Computed values

Ba2AuCu, film, in (11-20) orientation,, about 9 Å thick by r2SCAN → work function Φ 2.53 eV
Cu8As (I4/mmm), (100) surface, 7.7 Å film by PBEsol (remark: doubtful) → work function Φ 4.45 eV
Lu3TaO7 (No. 20), titanium-for-lutetium substitution (Ti_Lu) (7-fold site), 1 in 12 by PBEsol → theoretical energy gap between occupied and unoccupied states 0.416 eV
Ir3Ge (No. 140), (101) slab, 4.4 Å film by r2SCAN → work function Φ 4.99 eV
LaCeIr2Ga6 (No. 38) by WC (remark: doubtful: it includes the strain energy of another functional's geometry) → formation energy per atom -0.63 eV atom⁻¹
Pt7Cu2 (No. 162), neutral platinum vacancy (V_Pt) (next to 6 Cu and 6 Pt), 27-atom cell, Pt-rich by r2SCAN → defect formation energy 1.20 eV
Ge2Si3C3 (No. 38), neutral carbon vacancy (V_C) (site 1 of 2), 32-atom cell, from the pure elements by SOGGA (remark: doubtful: it includes the strain energy of another functional's geometry) → defect formation energy -1.49 eV
Ca2Pd2Ag (No. 71), (100) slab, 8.9 Å film by HSE06 → electronic DOS in a window of about ±0.2 eV centered on the Fermi energy 0.241 states/eV per atom
CaLaNi4Ge2 (No. 187), (11-20) slab, 4.1 Å film by PET-OMat-S (machine-learned potential) → surface energy 1.17 J/m^2
Sr2AgZn4Ga3 (No. 115), neutral silver-on-zinc antisite defect (Ag_Zn) (site 3 of 3), 30-atom cell by r2SCAN → mean outward relaxation of the nearest neighbours around the defect 0.117 Å, maximum host-atom displacement 0.215 Å
Ca4MgAu (No. 216), silver-for-magnesium substitution (Ag_Mg), 1 in 4 by GAM (remark: doubtful: it includes the strain energy of another functional's geometry) → substitution energy 0.04 eV
Cu2HgGeS2Se2 (No. 5), iodine-for-selenium substitution (I_Se), 1 in 8 by HSE06 → substitution energy 1.40 eV
ZrMo2VS8 (No. 44), scandium-for-molybdenum substitution (Sc_Mo), 1 in 4 by r²SCAN+D3(BJ) → unit-cell edge length a 3.333 Å, unit-cell edge length b 24.02 Å, cell length c 5.788 Å, avg. dopant–NN distance (6 neighbors) 2.534 Å, relative variation of the volume per atom 2.934 %
FeIr2Ni8 (No. 12), (110) slab, 3.4 Å film by PBEsol → surface energy 2.92 J/m^2
Al2Te2BrI (No. 1) by r²SCAN+D3(BJ) → average volume per atom 35.9 A^3/atom
PdNi2S4 (I41/amd) by PBEsol → electronic DOS in a window of about ±0.4 eV centered on the Fermi energy 0.554 states/eV per atom
Cs2CaCd2O4 (C2/m), S substituting for O (6-fold site), 1 in 12 by HSE06 → unit-cell edge length a 14.22 Å, unit-cell edge length b 3.832 Å, cell length c 9.714 Å, mean dopant–nearest-neighbour distance 2.397 Å, relative variation of the volume per atom 5.585 %
Zr2Rh2In (No. 127), neutral native indium interstitial (In_i), 30-atom cell by r2SCAN → maximum host-atom displacement 2.572 Å
Sr3Ir2Ga4 (C2/m) by r2SCAN → electronic DOS in a window of about ±0.2 eV centered on the Fermi energy 0.578 states/eV per atom, Hill-averaged shear modulus GH 18.75 GPa, Hill-averaged Young's modulus 50.32 GPa, νH 0.342, longitudinal wave velocity of the polycrystalline aggregate 3.292 km s⁻¹, aggregate shear-wave velocity VS 1.613 km s⁻¹
W4Mo2C3 (No. 8), (010) slab, 13.5 Å film by PBEsol → work function Φ 4.59 eV
ordered In0.5Ga0.5Sb (No. 6), neutral indium vacancy (V_In) (site 3 of 3), 24-atom cell by r2SCAN → theoretical energy gap between occupied and unoccupied states 0.000 eV
MnAg4Au4Cu2 (Cm) by MACE-MPA-0 (machine-learned potential) → aggregate shear-wave velocity VS 1.513 km s⁻¹, Debye temperature from elastic wave velocities 198.6 K
Au6Cu7 (No. 166), (10-11) slab, 12.6 Å film by EAM (force field) → surface energy 1.43 J/m^2
WP2 (Cmc21), Au substituting for W, 25% Au by r2SCAN → electronic DOS in a window of about ±0.4 eV centered on the Fermi energy 0.305 states/eV per atom